According to DFT (PBEsol), ordered Cd0.75Mg0.25S0.75Se0.25 (space group P4/mmm, tetragonal) has a bulk modulus of 80 GPa.
According to r2SCAN meta-GGA, Pd4NiIr (space group Amm2, orthorhombic) (remark: doubtful: two programs disagree under PBEsol) has a net magnetization of 0.52 μB/atom.
At the HISS level, MnCsBr3 (space group P63/mmc, hexagonal) (ε_biax = -2% in the (0001) plane) (remark: not the ground state; doubtful) shows a directional harmonic mean hole mass ⟨1/mh*⟩⁻¹ of 0.871 m₀.
At the DFT (PBEsol) level, Cu2IrNi4 (space group C2/m, monoclinic) shows a formation energy of 0.03 eV atom⁻¹.
According to r2SCAN meta-GGA, Sn3Ge4Si3 (space group Imm2) (+0.75% biaxial strain in the (001) plane) has a cell volume per atom of 25.6 Å³ per atom.
At the DFT (PBEsol) level, CuAu-ordered Ga2PAs (space group P-4m2) (+2% biaxial strain in the (001) plane) (remark: without LO-TO splitting) shows a highest Γ-point phonon frequency of 333 cm⁻¹.
According to MS1, Hf2Ti2SnS10 (space group C2/m) (+2.4% biaxial strain in the (100) plane) has a theoretical Eg^dir of 1.064 eV.
According to r2SCAN meta-GGA, CrPt4PdP (space group P4/mmm) has a cell parameter a of 3.908 Å, a lattice parameter c of 6.884 Å, a density of 15.32 g/cm3 and an average nearest-neighbor distance ⟨dNN⟩ of 2.525 Å.